Calculated properties

| crystal | space group | case | theory | remark | result |
|---|---|---|---|---|---|
| CdSiP2 | I-42d | Cd vacancy | r2SCAN with HSE06 band edges | - | unpaired-spin count for q = 0 0.00 |
| CaHfTi2O7 | P-1 | Hf vacancy, crystallographic site 2i, (x, y, z) = (0.25, 1.0, 0.48) | r2SCAN with HSE06 band edges | - | unpaired-spin count for q = +4 2 |
| gallium niobate (GaNbO4) | C2/m | O vacancy, crystallographic site 4i, (x, y, z) = (0.14, 0, 0.02) | r2SCAN with HSE06 band edges | - | unpaired-spin count for q = -2 2 |
| CaTi2O5 | Pbam | Ni at the Ti position, site multiplicity 4, Wyckoff letter h, frac. coords 0.12 0.64 0.5 | r2SCAN with HSE06 band edges | further charges may be stable | unpaired-spin count for q = +3 5 |